Q: What does r2SCAN+rVV10 with HSE06 band edges give for R3m CsGeI3(11-20) on Fm-3m CaO(100)?
A: The valence offset (film less substrate) is 0.190 eV and the conduction offset (film less substrate) is -4.05 eV.

Task: estimate the r2SCAN+rVV10 with HSE06 band edges result for cubic GaAs(110) on an orthorhombic LaScO<sub>3</sub>(100) substrate.
Answer: valence offset (film less substrate) 3.20 eV and conduction offset (film less substrate) -1.33 eV

Q: What does r2SCAN+rVV10 with HSE06 band edges give for I4/m Ga2Te5(100) on Fd-3m Si(111)?
A: The valence offset (film less substrate) is -0.245 eV and the conduction offset (film less substrate) is 0.134 eV.

Q: What does r2SCAN+rVV10 with HSE06 band edges give for rhombohedral KDyS<sub>2</sub>(0001) on a trigonal CaZn<sub>2</sub>As<sub>2</sub>(0001) substrate (remark: 4f levels left out)?
A: The valence offset (film less substrate) is 0.195 eV and the conduction offset (film less substrate) is 2.14 eV.

Task: estimate the r2SCAN+rVV10 with HSE06 band edges result for rhombohedral KPrTe<sub>2</sub>(10-14) on a cubic GaAs(110) substrate (remark: 4f levels left out).
Answer: valence offset (film less substrate) -0.268 eV and conduction offset (film less substrate) 0.0276 eV

Q: What does r2SCAN+rVV10 with HSE06 band edges give for monoclinic LuNbO<sub>4</sub>(010) on a hexagonal CdSe(11-20) substrate?
A: The valence offset (film less substrate) is -2.54 eV and the conduction offset (film less substrate) is 1.20 eV.

Q: What does r2SCAN+rVV10 with HSE06 band edges give for cubic Li<sub>2</sub>S(111) on a cubic BaSnO<sub>3</sub>(100) substrate, coincidence cell 2?
A: The valence offset (film less substrate) is 1.01 eV and the conduction offset (film less substrate) is 2.75 eV.

Task: estimate the r2SCAN+rVV10 with HSE06 band edges result for cubic Ge(110) on a cubic MgTe<sub>2</sub>(110) substrate.
Answer: valence offset (film less substrate) 1.35 eV and conduction offset (film less substrate) 0.277 eV